formula & symmetry & system & theory & result & observed \\
\hline
FeRh & - & (110) film, about 11 Å thick, with Zr for the outermost Fe & GGA-PBE & density of states within about 0.2 eV of the Fermi level 1.040 states/eV per atom; spin polarisation near the Fermi level -40.14 %; largest spin moment on one atom 3.117 μB & - \\
(101̄0)-oriented Hf₂ZrC₃ surface & P3̄m1 & d_slab = 5.7 Å & optB88-vdW & density of states within about 0.2 eV of the Fermi level 0.686 states/eV per atom & - \\
NiFe & R3̄m & - & GGA-PBE & density of states within about 0.2 eV of the Fermi level 0.891 states/eV per atom; mean Fermi velocity 3.499 10⁵ m/s; spin polarisation near the Fermi level -50.04 %; largest spin moment on one atom 2.417 μB & Fe0.5Ni0.5 (alloy, Fm-3m): ordered moment 2.6 μB (for Fe, neutron diffraction and magnetometry) \\
B1 ScSb & - & - & WC & density of states within about 0.2 eV of the Fermi level 0.184 states/eV per atom; mean Fermi velocity 6.558 10⁵ m/s & - \\